According to PBEsol, MgY4Se7 [Cm] (+3% [010] uniaxial strain) (remark: without LO-TO splitting) has a maximum zone-center phonon frequency (no LO-TO splitting) of 253 1/cm. According to BEEF-vdW, L12 TiRh3 (+3% [111] uniaxial strain) (remark: without LO-TO splitting) has a maximum zone-center phonon frequency (no LO-TO splitting) of 224 1/cm. According to r2SCAN, ordered Hf2.5Zr0.5GaN [Amm2] (constrained to the ZrV5Ga2N2 lattice) (remark: without LO-TO splitting) has a maximum zone-center phonon frequency (no LO-TO splitting) of 766 1/cm. At the SevenNet-0 (machine-learned potential) level, MgY2SnO6 [R-3] (remark: without LO-TO splitting) shows a maximum zone-center phonon frequency (no LO-TO splitting) of 623 1/cm. At the MACE-MPA-0 (machine-learned potential) level, Pt8B3C [P4/mmm] (remark: without LO-TO splitting) shows a maximum zone-center phonon frequency (no LO-TO splitting) of 407 1/cm. According to MACE-MPA-0 (machine-learned potential), V2In2N [R-3m] (remark: without LO-TO splitting) has a maximum zone-center phonon frequency (no LO-TO splitting) of 348 1/cm. At the PBEsol level, Na3Ag2AuF6 [C2/m] (+1.6% biaxial strain in the (001) plane, other dimensions held) (remark: without LO-TO splitting) shows a maximum zone-center phonon frequency (no LO-TO splitting) of 513 1/cm. At the HSE06 level, Ba2La2O5 [C2/m] (remark: without LO-TO splitting) shows a maximum zone-center phonon frequency (no LO-TO splitting) of 483 1/cm. According to HSE06, Nb4InGa [C2/m] (remark: without LO-TO splitting) has a maximum zone-center phonon frequency (no LO-TO splitting) of 223 1/cm. According to HSE06, CsCdBiCl6 [P312] (constrained to the TlCdBiCl6 lattice) (remark: without LO-TO splitting) has a maximum zone-center phonon frequency (no LO-TO splitting) of 260 1/cm. According to r2SCAN, Cu3Sc3SeS5 [P31m] (constrained to the Cu3Al3SeS5 lattice) (remark: without LO-TO splitting) has a maximum zone-center phonon frequency (no LO-TO splitting) of 453 1/cm. At the PET-MAD-S 1.6 (machine-learned potential) level, RaCd2Sb2 [P-3m1] (at 6 GPa) (remark: without LO-TO splitting) shows a maximum zone-center phonon frequency (no LO-TO splitting) of 165 1/cm.